DFT results

[HSE06 on r²SCAN geometries] amorphous 2:1:2 indium-gallium-zinc oxide, O atom (bonded to 2 In and 2 Zn; 2.96 Å from the defect) at an O vacancy holding one H (charge +1; as H on metal; the missing O was bonded to 1 Ga and 3 Zn; nearest metals Zn at 2.0 Å, Zn at 2.2 Å, Ga at 2.3 Å, Zn at 2.7 Å and Zn at 3.3 Å) (remark: such values missed their lab check; a learned potential made the glass): oxygen-17 quadrupolar coupling C_Q = 3.90 MHz